Crystal; Symmetry; System; Method; Remark; Result
adsorbate-free GaN(10-10); -; "band of the antisymmetric Ga-N stretch of N bonded to three Ga and Hf (mixed with the motion of the slab's own bonds; Ga-N stretch of N bonded to three Ga and Hf; the 2nd highest in wavenumber of 3 such; 2 modes per cell) at the reacting site after the step HfCl4 → HfCl3* + Cl*, 1.0 nm² cell"; r²SCAN+rVV10; the product may have lower forms; "mean length of the stretching bonds 1.972 Å; Cartesian force constant between the bond's two atoms (along the bond) 6.8 eV/Å²; share of the named motion in the band 35 %"
cubic TiN; Fm-3m; (100) cleavage with Zr replacing Ti atoms at the fracture plane, 2.79 Zr per nm² or 1 per 4 primitive cells of the plane, neutral cell, cut between atomic planes 2.12 Å apart, with Ti and N outermost on both sides; r²SCAN+rVV10 on r²SCAN geometries; not checked against measurements; "change in the relaxed work of separation per Zr atom (its segregation energy from the crystal to the new surface, negative if it embrittles) -0.54 eV; relative change in the relaxed work of separation (from the pure crystal's) -6.8 %; relaxed work of separation (both faces together) 3.34 J/m²"
Si-O bond cleavage of Si(OH)2F-OH by aqueous HF together with HCl; -; 3 further explicit waters, etchant at 1 mol/L, its parts already together, associative path; ωB97M-V/C-PCM//B3LYP-D4; "this method missed its lab check; in ωB97M-V/SMD it lies below a neighboring minimum, so is no barrier from that side"; Gibbs energy of the second transition state relative to the separated reactants (H transfer, 25 °C) 26.3 kJ/mol
4H-SiC; P63mc; Mg on Si's site next to interstitial O, 4H polytype, charge -1, Cs symmetry, local vibrational mode: the highest of 2, mainly a stretch of C-O; HSE06 at r²SCAN's lattice; -; harmonic wavenumber 1336 cm-1
Ni3Si; Pm-3m; Ga migration by the vacancy mechanism, on Ni's site, paired with a vacancy of Ni; optB86b-vdW on r²SCAN geometries; not checked against measurements; solute-vacancy binding energy (positive if they attract) 0.21 eV
boundary diffusion of Ti along the Σ13 (431)[-111] symmetric tilt GB in body-centered cubic Mo; -; -; DFT (PBEsol); the same calculation in r2SCAN missed its lab check; "activation energy including any defect formation (along [-111]) 3.04 eV; activation energy including any defect formation (along [2-57]) 3.11 eV; activation energy in the easiest direction minus the bulk's -1.34 eV; activation energy in the easiest direction minus the bulk's, plus the segregation energy -1.35 eV"
Sb_5 on bare Si(100)-p(2×2) featuring buckled surface dimers, no passivation; -; unreacted with the surface; rev-vdW-DF2; the same calculation in r2SCAN+rVV10 missed its lab check; energy of the heaped or upright form less the flat-lying form 0.43 eV
ZrO2 (polar orthorhombic, No. 29) doped with Si and Ti on 3.12% and 3.12% of the cation sites respectively; -; stress-free, one quasi-random Zr30SiTiO64 cell, single domain, axis 1 the long one and 3 along the polarization as counted from fluorite; DFT-LDA; "not checked against measurements; the polar phase is strongly distorted"; "elastic constant C44 69 GPa; elastic constant C55 51 GPa; elastic constant C66 79 GPa"
otherwise adsorbate-free GaSb(110) surface; -; "reaction PH3(g) + Cl* → PH2* + HCl(g) (exchange with a surface group; the molecule's H atom bonds to the surface group's Cl atom, and the rest of the molecule stays on the surface) at a surface Ga atom, a neighbouring Sb bears H, 1.58 nm² cell"; rev-vdW-DF2//r²SCAN+rVV10; not checked against measurements; "adsorption energy before reaction (negative if bound) -0.79 eV; reaction energy (from the separated reactants to the separated products) 0.71 eV; reaction energy (from the separated reactants to the adsorbed products, before desorption) 0.24 eV; desorption energy of the gaseous product 0.47 eV"
the gas-phase ligand exchange Ti(CH3)Cl3 + SiH3N(CH3)2 → Ti(N(CH3)2)Cl3 + SiH3CH3; -; -; r²SCAN-D4//ωB97X-D3(BJ); not checked against measurements; reaction enthalpy at 298 K -85.2 kJ/mol
GaAlSb2; P-4m2; interstitial K, an ordered alloy, with the pure elements as reservoirs; rev-vdW-DF2 with HSE06 band edges; "a lower state may be missing; not checked against measurements"; "formation energy with Fermi level in mid gap 1.15 eV; most stable charge with Fermi level in mid gap 1 e"
amorphous indium gallium oxide with an atomic In:Ga ratio of 1:2; -; "O atom (neighbours Ga at 1.84 Å (which has 4 O), In at 2.03 Å (4 O), In at 2.23 Å (4 O); 3.54 Å from the defect) at an O vacancy (charge 0; the missing O was bonded to 1 In and 2 Ga; nearest metals In at 1.6 Å, Ga at 1.7 Å, Ga at 2.4 Å, Ga at 3.2 Å and Ga at 3.7 Å)"; r2SCAN meta-GGA; "such values missed their lab check; a learned potential made the glass"; "quadrupole coupling C_Q of ¹⁷O 6.16 MHz; field-gradient asymmetry η 0.42"